With transition-state theory on rev-vdW-DF2//r2SCAN+rVV10, we obtain for the ligand transfer F* + SiBr(CH3)3 → Br* + SiF(CH3)3, which hands Br to a top Si atom (originally bonded to 3 O and 1 F) on α-cristobalite SiO2(101) at a surface fluorine density of 4.9 nm⁻² (1.63 nm² cell) (remark: r2SCAN+rVV10 missed its lab check on barriers) a log10 of the rate of crossing the barrier in s⁻¹ (from the gas at 1 Torr, per free site, 150 °C) of -17.8, a log10 of the rate of crossing the barrier in s⁻¹ (from the gas at 1 Torr, per free site, 250 °C) of -14.3, a log10 of the rate of crossing the barrier in s⁻¹ (from the gas at 1 Torr, per free site, 350 °C) of -11.9, a log10 of the rate constant of crossing the barrier in s⁻¹ (from the adsorbed state, 150 °C) of -9.8, a log10 of the rate constant of crossing the barrier in s⁻¹ (from the adsorbed state, 250 °C) of -5.7 and a log10 of the rate constant of crossing the barrier in s⁻¹ (from the adsorbed state, 350 °C) of -2.8.
With transition-state theory on RPBE//r2SCAN+rVV10, we obtain for the reaction N-H* + BF3 → N-BF2* + HF (first ligand exchange) on β-phase Si3N4(0001) at coverages of 6.0 NH2 nm⁻² and 6.0 NH nm⁻² (1.50 nm² cell) (remark: r2SCAN+rVV10 missed its lab check on barriers; a lower path may exist) a log10 of the rate of crossing the barrier in s⁻¹ (from the gas at 1 Torr, per free site, 300 °C) of -8.3, a log10 of the rate of crossing the barrier in s⁻¹ (from the gas at 1 Torr, per free site, 400 °C) of -6.9, a log10 of the rate constant of crossing the barrier in s⁻¹ (from the adsorbed state, 100 °C) of -10.9, a log10 of the rate constant of crossing the barrier in s⁻¹ (from the adsorbed state, 200 °C) of -6.0, a log10 of the rate constant of crossing the barrier in s⁻¹ (from the adsorbed state, 300 °C) of -2.7 and a log10 of the rate constant of crossing the barrier in s⁻¹ (from the adsorbed state, 400 °C) of -0.4.
With transition-state theory on rev-vdW-DF2//r2SCAN+rVV10, we obtain for the reaction Ge-H* + SiH2Cl2 → Ge-Cl* + SiH3Cl (ligand's swap with surface hydrogen) on Ge(100)-(2×1), with one H on each dimer atom (1.28 nm² cell) (remark: not checked against measurements) a log10 of the rate of crossing the barrier in s⁻¹ (from the gas at 1 Torr, per free site, 100 °C) of -11.4, a log10 of the rate of crossing the barrier in s⁻¹ (from the gas at 1 Torr, per free site, 200 °C) of -8.6, a log10 of the rate of crossing the barrier in s⁻¹ (from the gas at 1 Torr, per free site, 300 °C) of -6.8, a log10 of the rate of crossing the barrier in s⁻¹ (from the gas at 1 Torr, per free site, 400 °C) of -5.5, a log10 of the rate constant of crossing the barrier in s⁻¹ (from the adsorbed state, 100 °C) of -3.2 and a log10 of the rate constant of crossing the barrier in s⁻¹ (from the adsorbed state, 200 °C) of 0.1.
Calculations on the etch step Cl2(g) → Cl (held as an anion, near the surface but with no covalent bond to it) + Cl (on the site's neighbour Ge and the site's own Si), with the surface's Ge-Si (the named bond) parted (the first reaction of Cl2 near the Si-Ge dimer bond of (*Ge)2(*GeCl)SiCl) on Si0.5Ge0.5(100)-(2×1):Cl (one Cl per dimer atom) (near the site: one Ge that starts bonded to Cl at 2.16, Si at 2.40, Si at 2.41 and Si at 2.46 Å, 1.22 nm² cell) with transition-state theory on HSE06-D3(BJ)//r2SCAN+rVV10 (remark: r2SCAN+rVV10 missed its lab check on barriers; another bond may react more easily; one random arrangement of the alloy) yield a log10 of the rate of crossing the barrier in s⁻¹ (from the gas at 1 Torr, per free site, 25 °C) of -6.8, a log10 of the rate of crossing the barrier in s⁻¹ (from the gas at 1 Torr, per free site, 250 °C) of -2.9, a log10 of the rate of crossing the barrier in s⁻¹ (from the gas at 1 Torr, per free site, 600 °C) of -0.6, a log10 of the rate constant of crossing the barrier in s⁻¹ (from the adsorbed state, 25 °C) of -0.3 and a log10 of the rate constant of crossing the barrier in s⁻¹ (from the adsorbed state, 250 °C) of 4.8.
With transition-state theory on RPBE//r2SCAN+rVV10, we obtain for the reaction SiCl4(g) + H* → SiCl3* + HCl(g) (exchange with a surface group; the two bonds swap partners) at a surface Si atom on H-covered Si(001)-2×1 (2.36 nm² cell) (remark: not checked against measurements; another reaction may be faster) a log10 of the rate of crossing the barrier in s⁻¹ (from the gas at 1 Torr, per free site, 400 °C) of -18.2, a log10 of the rate of crossing the barrier in s⁻¹ (from the gas at 1 Torr, per free site, 600 °C) of -13.4, a log10 of the rate of crossing the barrier in s⁻¹ (from the gas at 1 Torr, per free site, 800 °C) of -10.3 and a log10 of the rate of crossing the barrier in s⁻¹ (from the gas at 1 Torr, per free site, 1000 °C) of -8.2.